Computed values

Within r²SCAN + a Boltzmann size-effect model, Ni4W (I4/m) (monocrystalline with (001) top facet, current flow in the plane of that facet and normal to [100], zero surface specularity) (remark: not checked against measurements; its bulk resistivity comes from a calculation that missed its lab check) is found to have a resistivity of a 5 nm wide square wire at 295 K of 63.2 uOhm cm, a resistivity of a 10 nm wide square wire at 295 K of 47.6 uOhm cm and a resistivity of a 20 nm wide square wire at 295 K of 39.8 uOhm cm.